First-principles data

amorphous SiO2 with 4.1 OH per nm², inhibitor layer of 2,2,6,6-tetramethyl-3,5-heptanedione (enol) (bound by Hthd + OH* → C11H19O2* + H2O), 1.45 nm² cell by rev-vdW-DF2//r2SCAN+rVV10 (remark: r2SCAN+rVV10 missed its lab check on layers' densities and losses; one patch of a glass that a learned potential made; the full layer is unfavourable at 200 °C and 100 Pa; the slab has a lower form) => stepwise reaction energy per added molecule for a coverage increase from 0.7 to 1.4 molecules/nm² 0.31 eV, stepwise reaction energy per added molecule for a coverage increase from 1.4 to 2.1 molecules/nm² 1.59 eV
Mo (110), bare, inhibitor layer of methoxytrimethylsilane (bound by SiMe3(OMe) → SiC4H11O* + ½ H2), 1.54 nm² of surface per supercell by RPBE//r2SCAN+rVV10 (remark: r2SCAN+rVV10 missed its lab check on layers' densities and losses; its electronic state is in doubt) => stepwise reaction energy per added molecule for a coverage increase from 2.6 to 3.3 molecules/nm² 3.19 eV
clean anatase TiO₂(101) surface, ordered monolayer of the thiol C12H26S (R-SH → RS* + H*, R = dodecyl, H* on a surface anion) by BEEF-vdW on rev-vdW-DF2 geometries (remark: not checked against measurements; a small difference, which magnifies errors; at one density or more, protons moved, so the layer isn't quite the equation's product) => ΔE_rxn per additional molecule for a coverage change from 2.58 to 3.45 nm⁻² (exothermic if negative) -1.0 eV, ΔE_rxn per additional molecule for a coverage change from 3.45 to 5.17 nm⁻² (exothermic if negative) -0.3 eV
Cu (111), bare, inhibitor layer of imidazole (bound by imidazole → C3H3N2* + ½ H2), 1.48 nm² of surface per supercell by RPBE//r2SCAN+rVV10 (remark: r2SCAN+rVV10 missed its lab check on layers' densities and losses) => stepwise reaction energy per added molecule for a coverage increase from 0 to 0.7 molecules/nm² 0.42 eV, stepwise reaction energy per added molecule for a coverage increase from 0.7 to 1.3 molecules/nm² 0.58 eV, stepwise reaction energy per added molecule for a coverage increase from 1.3 to 2 molecules/nm² 0.71 eV, stepwise reaction energy per added molecule for a coverage increase from 2 to 2.7 molecules/nm² 0.81 eV, stepwise reaction energy per added molecule for a coverage increase from 2.7 to 3.4 molecules/nm² 0.50 eV, stepwise reaction energy per added molecule for a coverage increase from 3.4 to 4 molecules/nm² 0.97 eV
bare m-ZrO₂(1̄11) surface, ordered monolayer of the amine C4H11N (R-NH2 → RNH2*, R = butyl) by BEEF-vdW on rev-vdW-DF2 geometries (remark: not checked against measurements; a small difference, which magnifies errors) => ΔE_rxn per additional molecule for a coverage change from 2.25 to 4.51 nm⁻² (exothermic if negative) -0.7 eV
bare TiN(100) surface, ordered monolayer of the alkyne C14H26 (R-C≡CH → RCC* + ½ H2, R = dodecyl) by rev-vdW-DF2 (remark: not checked against measurements; a small difference, which magnifies errors) => ΔE_rxn per additional molecule for a coverage change from 3.20 to 3.74 nm⁻² (exothermic if negative) -0.9 eV, ΔE_rxn per additional molecule for a coverage change from 3.74 to 4.48 nm⁻² (exothermic if negative) -1.4 eV
bare Ru(0001), inhibitor layer of butanoic acid (bound by nPrCOOH → C4H7O2* + ½ H2), 1.57 nm² cell by RPBE//r2SCAN+rVV10 (remark: r2SCAN+rVV10 missed its lab check on layers' densities and losses) => stepwise reaction energy per added molecule for a coverage increase from 0 to 0.6 molecules/nm² -0.41 eV, stepwise reaction energy per added molecule for a coverage increase from 0.6 to 1.3 molecules/nm² -0.27 eV, stepwise reaction energy per added molecule for a coverage increase from 1.3 to 1.9 molecules/nm² -0.35 eV, stepwise reaction energy per added molecule for a coverage increase from 1.9 to 2.5 molecules/nm² -0.32 eV, stepwise reaction energy per added molecule for a coverage increase from 2.5 to 3.8 molecules/nm² 0.17 eV, stepwise reaction energy per added molecule for a coverage increase from 3.8 to 4.4 molecules/nm² -0.98 eV
bare Cu₂O(111) surface, ordered monolayer of the thiol C2H6S (R-SH → RS* + H*, R = ethyl, H* on a surface anion) by rev-vdW-DF2 (remark: not checked against measurements; a non-stoichiometric surface may be more stable; a small difference, which magnifies errors; at one density or more, the molecules pull a cation off the surface, and may etch it; at one density or more, includes a rearrangement of the surface) => ΔE_rxn per additional molecule for a coverage change from 3.23 to 4.84 nm⁻² (exothermic if negative) -1.8 eV
Pt (111), bare, inhibitor layer of bis(dimethylamino)dimethylsilane (bound by SiMe2(NMe2)2 → SiC6H17N2* + ½ H2), 1.67 nm² of surface per supercell by r2SCAN+rVV10 (remark: this method missed its lab check on layers' densities and losses; another form might fill its gaps) => stepwise reaction energy per added molecule for a coverage increase from 0.6 to 1.2 molecules/nm² -1.44 eV, stepwise reaction energy per added molecule for a coverage increase from 1.2 to 1.8 molecules/nm² -0.65 eV
aminated monoclinic HfO₂(001) with 3.8 × 10¹⁴ cm⁻² bridging NH₂ and 3.8 × 10¹⁴ cm⁻² bridging OH, inhibitor layer of aniline (bound by aniline + NH2* → C6H6N* + NH3), 1.06 nm² of surface per supercell by ωB97M-V//r2SCAN+rVV10 (remark: r2SCAN+rVV10 missed its lab check on layers' densities and losses; the slab has a lower form) => stepwise reaction energy per added molecule for a coverage increase from 0 to 0.9 molecules/nm² -0.08 eV, stepwise reaction energy per added molecule for a coverage increase from 0.9 to 1.9 molecules/nm² -0.20 eV, stepwise reaction energy per added molecule for a coverage increase from 1.9 to 2.8 molecules/nm² -0.21 eV, stepwise reaction energy per added molecule for a coverage increase from 2.8 to 3.8 molecules/nm² -0.34 eV
Si(111) with every atop Si site capped by one H atom, ordered monolayer of the alkene C10H20 (Si-H* + R-CH=CH2 → Si-CH2CH2R*, R = octyl) by rev-vdW-DF2 (remark: not checked against measurements; a small difference, which magnifies errors) => ΔE_rxn per additional molecule for a coverage change from 3.13 to 3.91 nm⁻² (exothermic if negative) -2.4 eV, ΔE_rxn per additional molecule for a coverage change from 3.91 to 5.21 nm⁻² (exothermic if negative) 0.1 eV
non-crystalline Al₂O₃ with 7.2 surface OH groups per square nanometer, inhibitor layer of isopropanol (bound by iPrOH + OH* → C3H7O* + H2O), 1.11 nm² of surface per supercell by ωB97M-V//r2SCAN+rVV10 (remark: r2SCAN+rVV10 missed its lab check on layers' densities and losses; one patch of a glass that a learned potential made; the slab has a lower form) => stepwise reaction energy per added molecule for a coverage increase from 0 to 0.9 molecules/nm² -0.35 eV, stepwise reaction energy per added molecule for a coverage increase from 0.9 to 1.8 molecules/nm² -0.24 eV, stepwise reaction energy per added molecule for a coverage increase from 1.8 to 2.7 molecules/nm² -0.29 eV, stepwise reaction energy per added molecule for a coverage increase from 2.7 to 3.6 molecules/nm² -0.18 eV, stepwise reaction energy per added molecule for a coverage increase from 3.6 to 4.5 molecules/nm² 0.26 eV